Computed values

Task: estimate the collision-limit rate theory on r²SCAN-D4//ωB97X-D3(BJ) result for the gas-phase ligand exchange ScCp2Cl + Al(CH3)3 → Sc(CH3)Cp2 + Al(CH3)2Cl (remark: not checked against measurements; no saddle was found, and the real rate may be far lower).
Answer: common logarithm of an upper bound on the second-order rate coefficient in cm³ molecule⁻¹ s⁻¹ at 100 °C in the infinite-pressure limit -18.2, common logarithm of an upper bound on the second-order rate coefficient in cm³ molecule⁻¹ s⁻¹ at 200 °C in the infinite-pressure limit -16.2, common logarithm of an upper bound on the second-order rate coefficient in cm³ molecule⁻¹ s⁻¹ at 300 °C in the infinite-pressure limit -14.9 and common logarithm of an upper bound on the second-order rate coefficient in cm³ molecule⁻¹ s⁻¹ at 400 °C in the infinite-pressure limit -14.0

Task: estimate the collision-limit rate theory on CCSD(T)//ωB97X-D3(BJ) result for the exchange reaction ScBr3(g) + Ga(CH3)3(g) → Sc(CH3)Br2(g) + Ga(CH3)2Br(g) (remark: not checked against measurements; no saddle was found, and the real rate may be far lower).
Answer: common logarithm of an upper bound on the second-order rate coefficient in cm³ molecule⁻¹ s⁻¹ at 100 °C in the infinite-pressure limit -17.2, common logarithm of an upper bound on the second-order rate coefficient in cm³ molecule⁻¹ s⁻¹ at 200 °C in the infinite-pressure limit -15.2, common logarithm of an upper bound on the second-order rate coefficient in cm³ molecule⁻¹ s⁻¹ at 300 °C in the infinite-pressure limit -13.9 and common logarithm of an upper bound on the second-order rate coefficient in cm³ molecule⁻¹ s⁻¹ at 400 °C in the infinite-pressure limit -13.0

Task: estimate the collision-limit rate theory on r²SCAN-D4//ωB97X-D3(BJ) result for the gas-phase protolysis Cu(acac)2 + (CH3)3CNH2 → Cu((CH3)3CNH)(acac) + Hacac (Hacac: acetylacetone (enol), acac: acetylacetonate) (remark: the same calculation in ωB97M-V missed its lab check on rates; no saddle was found, and the real rate may be far lower).
Answer: common logarithm of an upper bound on the second-order rate coefficient in cm³ molecule⁻¹ s⁻¹ at 100 °C in the infinite-pressure limit -20.1, common logarithm of an upper bound on the second-order rate coefficient in cm³ molecule⁻¹ s⁻¹ at 200 °C in the infinite-pressure limit -17.6, common logarithm of an upper bound on the second-order rate coefficient in cm³ molecule⁻¹ s⁻¹ at 300 °C in the infinite-pressure limit -16.0 and common logarithm of an upper bound on the second-order rate coefficient in cm³ molecule⁻¹ s⁻¹ at 400 °C in the infinite-pressure limit -14.9

Q: What does collision-limit rate theory on ωB97M-V//ωB97X-D3(BJ) give for the gas-phase ligand exchange WH3Br2 + AlH3 → WH4Br + AlH2Br (remark: not checked against measurements; no saddle was found, and the real rate may be far lower; the pair may be trapped as a complex; strong spin-orbit coupling is left out)?
A: The common logarithm of an upper bound on the second-order rate coefficient in cm³ molecule⁻¹ s⁻¹ at 100 °C in the infinite-pressure limit is -9.4, the common logarithm of an upper bound on the second-order rate coefficient in cm³ molecule⁻¹ s⁻¹ at 200 °C in the infinite-pressure limit is -9.3, the common logarithm of an upper bound on the second-order rate coefficient in cm³ molecule⁻¹ s⁻¹ at 300 °C in the infinite-pressure limit is -9.3 and the common logarithm of an upper bound on the second-order rate coefficient in cm³ molecule⁻¹ s⁻¹ at 400 °C in the infinite-pressure limit is -9.3.

Task: estimate the collision-limit rate theory on ωB97M-V//ωB97X-D3(BJ) result for the gas-phase oxidative addition Pt(CH3)2(CO) + SiH2Cl2 → PtH(SiHCl2)(CH3)2(CO) (remark: this method missed its lab check on rates; no saddle was found, and the real rate may be far lower; may be far slower at low pressure; the bond is only partly broken in the product).
Answer: common logarithm of an upper bound on the second-order rate coefficient in cm³ molecule⁻¹ s⁻¹ at 100 °C in the infinite-pressure limit -9.6, common logarithm of an upper bound on the second-order rate coefficient in cm³ molecule⁻¹ s⁻¹ at 200 °C in the infinite-pressure limit -9.5, common logarithm of an upper bound on the second-order rate coefficient in cm³ molecule⁻¹ s⁻¹ at 300 °C in the infinite-pressure limit -9.5 and common logarithm of an upper bound on the second-order rate coefficient in cm³ molecule⁻¹ s⁻¹ at 400 °C in the infinite-pressure limit -9.5